r2SCAN+rVV10 predicts that K2TlBSe3 in P21/m has a mean Bader basin volume (K) of 22.4 Å³, a mean Bader basin volume (Tl) of 34.1 Å³, a mean Bader basin volume (B) of 8.3 Å³ and a mean Bader basin volume (Se) of 37.8 Å³. r2SCAN predicts that La₃HfN₄ in Pmn2₁ has a states at Fermi level with spin-orbit coupling of 0.20 per eV per atom and a cohesive energy with spin-orbit coupling of 6.17 eV/atom. r2SCAN predicts that LaRh₂GeSi in I4mm has a states at the Fermi level of 0.49 per eV per atom. r2SCAN gives FeCo₂Ir in Fm3̄m a unscreened plasma energy of free electrons of 6.77 eV, a lowest plasmon of 15.73 eV, a plasmonic quality −ε1/ε2 at 633 nm of 0.08, a sunlight absorbed by an opaque piece of 35 %, a daylight through a 10 nm film of 19 % and a mean interband ε2 from 800 to 2500 nm of 24. r2SCAN predicts that Nb₂Ru₃Ga in Cmmm has a nearest neighbours (Nb–Ru) of 2.67 Å and a nearest neighbours (Ru–Ga) of 2.68 Å. r2SCAN+U+rVV10 gives titanium(III) bromide in P1̄ a mean Bader charge (Ti) of 1.80 e and a mean Bader charge (Br) of -0.60 e. r2SCAN gives barium zinc diphosphate in P1̄ a distance to the next valence band of 0.05 eV. r2SCAN gives Pt4AuZn in P4/mmm a shear modulus of 59.1 GPa, a Young's modulus of 163 GPa, a Poisson ratio of 0.38, a density of 18.9 g/cm³, a hydrostatic bulk modulus of 223 GPa and a universal anisotropy index of 0.71. HSE06 gives Cs₃Cr₂I₉ in P6₃/mmc a calculated least direct gap of 1.86 eV and a calculated band gap with spin-orbit coupling of 1.64 eV. r2SCAN predicts that RbCuPu₂S₄ in Cmcm has a sizes of spin moments (with spin-orbit coupling, Pu) of 4.54 μB. r2SCAN gives RhPt in I4₁/amd a unscreened plasma energy of free electrons of 7.99 eV, a least unscreened plasma energy over polarisations of 7.20 eV, a plasmonic quality −ε1/ε2 at 633 nm of 1.2, a sunlight absorbed by an opaque piece of 17 %, a daylight through a 10 nm film of 13 % and a width of hyperbolic range of 0.00 eV. r2SCAN predicts that Zr₄Fe₇Si₆ in Im3̄m has a largest spin moment within a sphere of 2.44 μB. r2SCAN+rVV10 predicts that C24H40CoN2Si2 in P-1 has a magnetisation of 0.019 T. r2SCAN gives Hf₂RhAu in C2/m a states at Fermi level with spin-orbit coupling of 0.52 per eV per atom. r2SCAN+rVV10 gives TlAcS₂ in R3̄m a calculated least direct gap slope with log volume of 2.10 eV and a hydrostatic bulk modulus of 42.2 GPa. r2SCAN predicts that CsTaV₂O₈ in P2₁/m has a mean Bader basin volume (Cs) of 36.6 Å³, a mean Bader basin volume (Ta) of 9.0 Å³, a mean Bader basin volume (V) of 7.8 Å³ and a mean Bader basin volume (O) of 17.5 Å³.